When the Ni3Sn3Bi(010) surface (Cm) (6.1 Å film) is calculated with PBEsol, the density of states N(E) averaged over approximately E_F ± 0.2 eV is 0.646 states/eV per atom. When a two-dimensional structure of Hf2ZrTaSe8 (C2/m) (1 layer) is calculated with rev-vdW-DF2, the density of states N(E) averaged over approximately E_F ± 0.2 eV is 0.306 states/eV per atom. When a neutral missing O atom (v_O) (site 3 of 3) in silicon dioxide (SiO2) (Ima2) (36-atom cell, Si-rich) is calculated with PET-OMat-S (machine-learned potential), the defect formation enthalpy ΔH_f is 1.04 eV. When Zn substituting for Ga (site 4 of 4) in Ga4Te2SeS (P3m1) (1 in 16) is calculated with PBE+D3(BJ), the ΔE_sub is 0.67 eV. We ran r2SCAN+D4 on the ordered AlP0.5As0.5(11-20) surface (R3m) (7.9 Å film) and found that its electron affinity (EA) is 4.29 eV. When cubic cesium lead tribromide is calculated with PBE (remark: doubtful: it includes the strain energy of another functional's geometry), the enthalpy of formation is -1.40 eV atom⁻¹. When a (110) thin film of YScInN3 (about 10 Å thick, with La for the outermost Y) is calculated with LAK, the IP is 3.03 eV. We ran PET-MAD-S 1.6 (machine-learned potential) on ordered W0.25Mo0.75C (Imm2) and found that its enthalpy of formation is -0.20 eV atom⁻¹. We ran r2SCAN on Hf3CN2 (P-3m1) and found that its length of lattice vector a is 3.220 Å and its c is 15.79 Å. We ran LDA on the TiCrC2(11-20) surface (R-3m) (8.8 Å film) (remark: doubtful) and found that its WF is 4.72 eV. We ran PBE on the Ti2Mo2CN(100) surface (Imm2) (8.4 Å film) and found that its density of states N(E) averaged over approximately E_F ± 0.2 eV is 0.762 states/eV per atom. We ran r2SCAN+D4 on the (100) surface of KCdSb (P4/nmm) (11.9 Å film) (remark: doubtful: it includes the strain energy of another functional's geometry) and found that its γ_surf is 0.44 J m⁻².